First-principles data

AmVSi2O7 (space group C2) by r2SCAN+U → sizes of spin moments (with spin-orbit coupling, Am) 5.20 μB, sizes of spin moments (with spin-orbit coupling, V) 1.55 μB, net spin moment (with spin-orbit coupling) 7.83 μB per formula unit
orthorhombic MnCuSrTe3 (space group No. 63) by r2SCAN+rVV10 → sizes of spin moments (with spin-orbit coupling, Mn) 4.25 μB, net spin moment (with spin-orbit coupling) 4.17 μB per formula unit